Calculated properties

At the HSE06 level, As_Sn in SnZr₃ (space group No. 221) (1 of 8 replaced) shows a density of states N(E) averaged over approximately EF ± 0.4 eV of 0.845 states/eV per atom.

At the r2SCAN level, Cu_Ni (12-fold site) in Ni₁₂Zr (space group No. 12) (1 of 24 replaced) shows a density of states N(E) averaged over approximately EF ± 0.4 eV of 1.174 states/eV per atom, a spin polarization near the Fermi level of -62.12 %, a M_tot per cell of 11.07 μB and a maximum local spin moment of 0.605 μB.

According to optB88-vdW, HfTi3Sn2 (space group Amm2) has a density of states N(E) averaged over approximately EF ± 0.4 eV of 0.914 states/eV per atom.

At the HSE06 level, NbMoPt2Al4 (space group Pmm2) shows a density of states N(E) averaged over approximately EF ± 0.4 eV of 0.463 states/eV per atom.

At the PBEsol level, In_Zn in Ca₂Mg₃Zn (space group No. 166) (1 of 4 replaced) shows a density of states N(E) averaged over approximately EF ± 0.4 eV of 0.642 states/eV per atom.

According to PBEsol, neutral V_Mo (next to 8 Mo and 4 Pt) in CoMo₆Pt (space group No. 123) (32-atom supercell) has a density of states N(E) averaged over approximately EF ± 0.4 eV of 1.018 states/eV per atom.

At the LDA level, neutral V_S (site 2 of 2) in KS₂Ti (space group No. 160) (28-atom supercell) shows a density of states N(E) averaged over approximately EF ± 0.4 eV of 0.646 states/eV per atom.

At the HSE06 level, neutral Al_As (next to 4 Ga) in AlAs₂Ga₃N₂ (space group No. 6) (32-atom supercell) shows a density of states N(E) averaged over approximately EF ± 0.4 eV of 0.053 states/eV per atom.

At the PBEsol level, GePbSi₅Sn (space group No. 8) shows a density of states N(E) averaged over approximately EF ± 0.4 eV of 0.103 states/eV per atom.

At the PBEsol level, a neutral Ni-on-Cu antisite in Ni7Cu2 (space group P-62m) (27-atom cell) shows a density of states N(E) averaged over approximately EF ± 0.4 eV of 1.519 states/eV per atom, a spin polarization near the Fermi level of -59.10 %, a M_tot per cell of 12.1 μB and a maximum local spin moment of 0.690 μB.

At the r2SCAN level, Br_S (site 2 of 2) in tantalum disulfide (space group No. 166) (1 of 16 replaced) shows a density of states N(E) averaged over approximately EF ± 0.4 eV of 0.458 states/eV per atom.

At the r2SCAN level, neutral V_Zn (site 1 of 2) in BiPd₁₂Zn₃ (space group No. 123) (32-atom supercell) shows a density of states N(E) averaged over approximately EF ± 0.4 eV of 0.740 states/eV per atom.

At the r2SCAN+D3(BJ)-ATM level, Mo₃S₇SeTi (space group No. 6) shows a density of states N(E) averaged over approximately EF ± 0.4 eV of 0.299 states/eV per atom.

At the HISS level, neutral Gaᵢ in Cu₄GaLa₂Zn₃ (space group No. 115) (30-atom supercell) shows a density of states N(E) averaged over approximately EF ± 0.4 eV of 0.422 states/eV per atom.

According to HSE06, Nb substituting for Ti in TiTaSn4 (space group I4/mcm) (1 in 4) has a density of states N(E) averaged over approximately EF ± 0.4 eV of 0.429 states/eV per atom.

According to r2SCAN, GaTi₂ (space group No. 63) has a density of states N(E) averaged over approximately EF ± 0.4 eV of 0.935 states/eV per atom.

According to GAM, Bi₂FeO₆ (space group No. 136) has a density of states N(E) averaged over approximately EF ± 0.4 eV of 0.216 states/eV per atom, a spin polarization near the Fermi level of -57.23 % and a maximum local spin moment of 3.862 μB.

At the HSE06 level, Ti_Y (next to 12 Si) in PtSi₃Y₂ (space group No. 191) (1 of 8 replaced) shows a density of states N(E) averaged over approximately EF ± 0.4 eV of 0.256 states/eV per atom.

At the r2SCAN level, Mn substituting for Mg in Mg4LaZn8 (space group C2/m) (1 in 8) shows a density of states N(E) averaged over approximately EF ± 0.4 eV of 0.306 states/eV per atom, a spin polarization near the Fermi level of -9.91 %, a M_tot per cell of 4.087 μB and a maximum local spin moment of 4.181 μB.

According to r2SCAN, neutral Hf_Mg (site 1 of 2) in Hf₂Mg₃N₆Ta (space group No. 12) (36-atom supercell) has a density of states N(E) averaged over approximately EF ± 0.4 eV of 0.142 states/eV per atom.

According to r2SCAN, neutral V_Si (site 4 of 6) in CoNi₅Si₆ (space group No. 25) (48-atom supercell) has a density of states N(E) averaged over approximately EF ± 0.4 eV of 0.234 states/eV per atom, a spin polarization near the Fermi level of -9.36 %, a M_tot per cell of 2.902 μB and a maximum local spin moment of 1.566 μB.

According to r2SCAN, Bi_Hf in HfN₂Sc (space group No. 123) (1 of 8 replaced) has a density of states N(E) averaged over approximately EF ± 0.4 eV of 0.207 states/eV per atom.

At the HISS level, In_Sn (site 1 of 3) in PtS₅Sn₃Te₃ (space group No. 8) (1 of 6 replaced) shows a density of states N(E) averaged over approximately EF ± 0.4 eV of 0.099 states/eV per atom.

At the SCAN+rVV10 level, Br_Te in hexagonal palladium monotelluride (1 of 16 replaced) shows a density of states N(E) averaged over approximately EF ± 0.4 eV of 0.512 states/eV per atom.